Computed values

r2SCAN gives TaGe$_2$ (No. 180) (at the r2SCAN equilibrium geometry) a ρλ along the a axis at constant λ of 16.2 ×10⁻¹⁶ Ω m², a (ρ₀λ)_c, constant mean free path of 20.2 ×10⁻¹⁶ Ω m² and a ρλ product (constant mean free path, from the direction-averaged conductivity) of 17.3 ×10⁻¹⁶ Ω m².

r2SCAN ΔSCF predicts that a metal with a share of the trapped electrons at an O vacancy (charge 0) in amorphous In-Ga-Zn oxide (In:Ga:Zn = 3:2:1) (remark: not checked against measurements; a learned potential made the glass; some sites may ionize in a larger cell; some sites aren't minima in HSE06) has a mean In 3d core-level binding-energy shift over 9 In sites (relative to the In mean in the defect-free film) of -0.44 eV, a lowest In 3d binding energy shift among 9 In sites with respect to the In average in the defect-free film of -1.03 eV, a highest In 3d core-level shift among 9 In sites, relative to the mean In 3d binding energy of the defect-free film of 0.22 eV and an In 3d ΔBE spread (1σ over the 9 selected sites that are In) of 0.35 eV.

transition-state theory on r2SCAN+rVV10 gives the reaction Hf(NO3)4 → HfN4O12* (with its ring open) at a full inhibitor layer of bis(dimethylamino)dimethylsilane (bound by SiMe2(NMe2)2 → SiC4H12N* + C2H6N*; 1.3 per nm²) on clean (110) surface of tungsten (at a gas pressure of 10 Pa, in a 1.48 nm² simulation cell) (remark: not checked against measurements; a product has no bond to the surface, and might desorb; other bonds change too; with estimated vibrations) a log10 of the reverse rate constant in s⁻¹ at 250 °C of -59.5.

r2SCAN + T-matrix and Boltzmann transport gives Ru incorporated on the Ge sublattice (Ru$_\text{Ge}$) in zincblende GeSi (ordered model, charge q = 0, n$_{def}$ = 1×10²⁰ cm⁻³) (remark: this method missed its lab check; the real, disordered material conducts heat much less well) a lattice thermal conductivity at 300 K with defect scattering from the mass difference only of 102 W/(m K) and a κ$_L$ (300 K, defect IFC perturbation only) of 97.5 W/(m K).

rev-vdW-DF2 gives the reaction CHC* → CH* + C* on Si-terminated IrSi(011) (axes b < a < c) (remark: this method missed its lab check; the barrier may be too low, as DFT didn't follow the whole path) a forward barrier E$_a$,fwd, referenced to the adsorbed reactant of 2.50 eV.

r2SCAN+rVV10 predicts that the reaction Si-CH3 + H2S → Si-SH + CH4 of one molecule with one Si-CH3 bond in methyl-terminated OSG (SiCOH) with Me/Si ≈ 0.67 (Si$_{27}$C$_{18}$O$_{45}$H$_{54}$ cell) (transition-state geometry for breaking one typical 1.83 Å bond joining the target Si (neighbors: 3 O, 1 C) to the leaving C (neighbors: 3 H, 1 Si, angles to this bond 109°, 110° and 113°)) (remark: the glass is a bond-switching model; other bonds change too) has an imag. freq. (rest of host fixed) of 669 cm^-1, a leaving-group distance d(Si–C_lg) at the attacked Si of 2.12 angstrom, a distance of the molecule's sulfur atom from the attacked silicon atom of 2.50 angstrom, an interatomic distance between the reacting molecule's S and the migrating H of 1.83 angstrom and a distance between the leaving-group carbon and the transferring hydrogen of 1.28 angstrom.

LAK on r2SCAN geometries predicts that an O atom (bonded to 4 Zn; 3.18 Å from the defect) at an O vacancy holding one H (charge +1; as H on metal; the missing O was bonded to 4 Zn; nearest metals Zn at 2.0 Å, Zn at 2.0 Å, Zn at 2.0 Å, Zn at 3.0 Å and Zn at 3.4 Å) in amorphous InGaZnO_x (In/Ga/Zn molar ratio 1/1/4) (remark: such values missed their lab check; a learned potential made the glass) has an electric quadrupole coupling constant C_Q of the O-17 nucleus of -1.76 MHz.

r2SCAN on HSE06 geometries predicts that Pt incorporated on the Si sublattice (Pt$_\text{Si}$) in beta-Si$_3$N$_4$ (charge state -1, total spin 1/2, approximate point group C1) has a total spin population on the N atoms of 0.42 electrons, a total spin population on the Pt atoms of 0.53 electrons and a total spin population on the Si atoms of 0.06 electrons.

LAK on r2SCAN geometries gives an O atom (bonded to 3 Ga; 3.10 Å from the defect) at interstitial H (charge -1; as a hydroxyl; nearest metals Ga at 2.4 Å, Ga at 2.4 Å, Ga at 2.8 Å, Ga at 3.2 Å and Ga at 3.4 Å) in a-Ga$_2$O$_3$ (remark: such values missed their lab check; a learned potential made the glass; metals trap two of the electrons, and in HSE06 such forms are almost never as stable as charge +1; includes a lasting rearrangement of the glass) an electric quadrupole coupling constant C_Q of the O-17 nucleus of 3.79 MHz.

RPBE + a wind-force scattering model gives the jump of one host Y atom into a neighboring Y vacancy in YSi (Cmcm) (3.54 Å jump with fractional vector 0, 0.28, -0.5) (remark: the same calculation in r2SCAN missed its lab check; its sign is often wrong in transition metals) an electron-wind parameter K = ρZ_wind for I ∥ jump vector, counted negative when the wind drives the atom along the electron flow of -109 uOhm cm.

r2SCAN gives In$_2$AgNa$_3$ (No. 227) (at the r2SCAN equilibrium geometry) a ⟨v$_F$⟩ of 4.35 ×10⁵ m/s.

HSE06 predicts that Ge incorporated on the Ga sublattice (Ge$_\text{Ga}$) in GaInZnO$_4$ (No. 160) (each chemical potential set to the energy per atom of the pure element) (remark: not checked against measurements) has a formation energy ΔE$_f$ with the Fermi level at the center of the bandgap of -0.01 eV, an energetically most favorable charge state, Fermi level halfway between VBM and CBM of 1 e and a defect formation energy at the valence band maximum (q = +1) of -1.53 eV.